Computed values

In the lab, DyAlO3 (orthorhombic perovskite, Pnma) shows an ordered moment of 9.2 μB (for Dy). We ran PBE on DyAlO3 [R-3c] and found that its largest local magnetic moment (spin contribution) is 4.825 μB.
We ran r²SCAN on rhombohedral C1 Hf1 N3 Ti3 [R3m] and found that its theoretical bandgap is 0.0 eV.
When rhombohedral Al2 Bi1 O6 V1 [R3] is calculated with HSE06, the net spin moment is 0.2 Bohr magnetons per atom.
When tetragonal S5 Ta1 V1 [I4mm] is calculated with PBEsol, the mass density is 3.008 g/cm³, the average distance from each atom to its closest neighbor is 2.210 angstrom, the unit cell dimension a is 6.247 angstrom, the lattice constant c is 11.10 angstrom and the average S-site bond length (2 nearest neighbors) is 2.266 angstrom.